DFT results

According to r2SCAN, the (01-15) surface of BeGaAsTe (R3m) (remark: may be polar) has a surface energy σ of 0.8 J/m².

According to r²SCAN+D4, Al5SbSi2Te4 (C2/m, No. 12) has a formation energy per atom of -0.3 eV/atom.

At the HSE06 level, Be2Si3CN4 (F222) shows a mean atomic volume of 9 Å3/atom.

At the HSE06 level, BaLuAgTe3 (Cmcm) shows a theoretical smallest direct gap of 1.67 eV.

According to r2SCAN, In3TaO7 (P-1, No. 2) has a modulus of rigidity (G) of 62 GPa and an E of 165 GPa.

At the r2SCAN level, HgTi2S4 (P2/m, No. 10) shows a mean atomic volume of 25 Å3/atom.

According to r²SCAN+rVV10, K2AgNbS4 (Fddd, No. 70) has a formation energy per atom of -1.2 eV/atom.

At the r²SCAN+U, at the ground state's structure level, CaLaAlGeN4 (P21) shows an estimated energy of the trivalent cerium 5d state below the bottom of the conduction band of 0.53 eV.

At the r²SCAN+rVV10 level, CdBeSe2 (Pna21, No. 33) shows a theoretical E_gap of 2.4 eV.

At the HSE06 level, Cd2SnGeN4 (Pc) shows a theoretical smallest direct gap of 1.48 eV and a theoretical E_gap with SO coupling of 1.48 eV.

According to r²SCAN+rVV10, AgNiVO4 (R-3, No. 148) has a mean atomic volume of 13 Å3/atom.

At the HSEsol level, Bi3AsSe3 (P21/m) shows a theoretical smallest direct gap of 0.72 eV, a ρ of 7.62 g cm⁻³ and a formation energy ΔEcp relative to the most competing phases of 48 meV per atom.